DFT results

compound, space group, method, result
BiVO4 (bismuth orthovanadate), No. 52, r2SCAN+SOC, hole-band spin splitting 0.00 meV; valence-band spin-splitting coefficient α 0.00 eV Å; conduction-band spin splitting 0.00 meV; linear spin-splitting coefficient of the conduction band 0.00 eV Å
C16H15ClN2OS, No. 2, r2SCAN+SOC, hole-band spin splitting 0.00 meV; valence-band spin-splitting coefficient α 0.00 eV Å; conduction-band spin splitting 0.00 meV; linear spin-splitting coefficient of the conduction band 0.00 eV Å
LiBaB9O15, No. 161, r2SCAN+SOC, hole-band spin splitting 0.00 meV; conduction-band spin splitting 0.00 meV
RbBa2Cl5, Immm, r2SCAN+SOC, hole-band spin splitting 0.00 meV; valence-band spin-splitting coefficient α 0.00 eV Å; conduction-band spin splitting 0.00 meV; linear spin-splitting coefficient of the conduction band 0.00 eV Å
SnF2 (tin difluoride), No. 12, r2SCAN+SOC, hole-band spin splitting 0.00 meV; valence-band spin-splitting coefficient α 0.00 eV Å; conduction-band spin splitting 0.00 meV; linear spin-splitting coefficient of the conduction band 0.00 eV Å
ordered Zr0.5Ti0.5S3, No. 6, r2SCAN+SOC, hole-band spin splitting 0.00 meV; conduction-band spin splitting 0.00 meV
Ba2CaSi2O6, R-3m, r2SCAN+SOC, hole-band spin splitting 0.00 meV; valence-band spin-splitting coefficient α 0.00 eV Å; conduction-band spin splitting 0.00 meV; linear spin-splitting coefficient of the conduction band 0.00 eV Å
Ca2NbN3, Cmce, r2SCAN+SOC, hole-band spin splitting 0.00 meV; valence-band spin-splitting coefficient α 0.00 eV Å; conduction-band spin splitting 0.00 meV; linear spin-splitting coefficient of the conduction band 0.00 eV Å